{"formula": "pristine Ru(0001)", "case": "surface Ru atom (bonded to 9 Ru, and to N of the adsorbate; 0.1 Å above the adsorbate-free surface's top heavy atom; one of 2 alike) beside intact adsorbed Zr(NMe2)4, adsorbate coverage of 0.99 per nm²", "xc": "PBEsol ΔSCF on r²SCAN+rVV10 geometries", "remark": "its lab check passed, but had no case like this", "Ru 3d5/2 binding energy (referenced to the Fermi level, calibrated to one measured line) [eV]": 279.81, "Ru 3d5/2 binding energy shift relative to the substrate peak [eV]": -0.18}
{"formula": "clean (110)-oriented RuAl surface", "case": "surface Ru atom (bonded to 6 Al and 4 Ru, and to N and Al of the adsorbate; 0.2 Å above the adsorbate-free surface's top heavy atom; one of 2 alike) beside intact adsorbed Al(NMe2)3, adsorbate coverage of 1.00 per nm²", "xc": "PBEsol ΔSCF on r²SCAN+rVV10 geometries", "remark": "its lab check passed, but had no case like this; its calibration, in a metal, may not carry over", "Ru 3d5/2 binding energy (referenced to the Fermi level, calibrated to one measured line) [eV]": 278.95}